## α-Al$_2$O$_3$ [R$\bar{3}$c, rhombohedral], Y–Zr complex (Y$_{\mathrm{Al}}$–Zr$_{\mathrm{Al}}$), ground-state structure at each charge state q
HSE06 results
remark: not checked against measurements
ΔE$_{form}$ at ε$_{vol}$ = -1.5% (hydrostatic), q = +1, E$_F$ at VBM: 569 meV
ΔE$_{form}$ at ε$_{vol}$ = +1.5% (hydrostatic), q = +1, E$_F$ at VBM: -553 meV
change in defect formation energy at -2% biaxial strain in the (001) plane for charge state +1, with the Fermi level at the VBM: 1577 meV
change in defect formation energy at +2% biaxial strain in the (001) plane for charge state +1, with the Fermi level at the VBM: -1259 meV
change in defect formation energy at -1% strain under uniaxial stress along [100] for charge state +1, most favorable orientation, Fermi level at the VBM: 268 meV
change in defect formation energy at +1% strain under uniaxial stress along [100] for charge state +1, most favorable orientation, Fermi level at the VBM: -228 meV